PET-OMAD-S (machine-learned potential) predicts that a neutral magnesium-on-cadmium antisite in Ni3Sn-type Mg0.75Cd0.25 (24-atom supercell, Cd-rich conditions) has an energy of formation of 0.51 eV. DFT (PBEsol) predicts that the (101) surface of beta-BaZn2As2 in I4/mmm (3.9 Å film) has a surface energy of 0.63 J/m².